Calculated properties

| Formula | Symmetry | Case | Method | Result |
|---|---|---|---|---|
| rhombohedral LaAuGa2 | R-3m | (0001) plane strained biaxially by +3% | GGA-PBEsol | wavenumber of the lowest-lying optical phonon at the Brillouin zone centre (negative if imaginary) 72.32 cm^-1 |
| monoclinic RbTlI2O6 | Pm | - | GGA-PBEsol | wavenumber of the lowest-lying optical phonon at the Brillouin zone centre (negative if imaginary) 22.49 cm^-1; direction-averaged optical dielectric constant 4.508; long-wavelength refractive index n_∞ averaged over polarisation directions 2.123 |
| tetragonal NbAu2Ag | P4/mmm | - | PET-OMAD-S (machine-learned potential) | wavenumber of the lowest-lying optical phonon at the Brillouin zone centre (negative if imaginary) 74.89 cm^-1 |
| ZrAgZn2 | Fm-3m | - | optB88-vdW | wavenumber of the lowest-lying optical phonon at the Brillouin zone centre (negative if imaginary) 138.0 cm^-1 |
| tetragonal Sc3Ni2Ga | P4/mmm | - | PET-OMat-S (machine-learned potential) | wavenumber of the lowest-lying optical phonon at the Brillouin zone centre (negative if imaginary) 93.97 cm^-1 |
| Ca2V2O7 | P-1 | +1% biaxial strain in the (001) plane | GGA-PBEsol | wavenumber of the lowest-lying optical phonon at the Brillouin zone centre (negative if imaginary) 63.84 cm^-1; direction-averaged optical dielectric constant 4.051; long-wavelength refractive index n_∞ averaged over polarisation directions 2.013 |
| orthorhombic Zr3Co4Ge4 | Immm | (001) plane strained biaxially by -1.6% | GGA-PBEsol | wavenumber of the lowest-lying optical phonon at the Brillouin zone centre (negative if imaginary) 101.2 cm^-1 |
| HgZn3S2Se2 | Pm | +3% uniaxial strain along [100], other dimensions held | r2SCAN meta-GGA | wavenumber of the lowest-lying optical phonon at the Brillouin zone centre (negative if imaginary) 32.54 cm^-1 |